Calculated properties

crystal  symmetry  functional  result
NaSnP  P63mc  r2SCAN+rVV10  theoretical density 3.70 g/cm3; ΔE vs. competing phases 35 meV per atom; cohesive energy (E_coh) 3.07 eV atom⁻¹
Cs2GeO3  C2/m  r2SCAN+rVV10  ΔE_f -1.95 eV atom⁻¹
ordered K2.5Na2.5GaO4  Pmc2_1  r²SCAN  calculated E_g (direct) 3.18 eV
GaTeCl  Pnnm  HSE06  calculated E_g (direct) 2.98 eV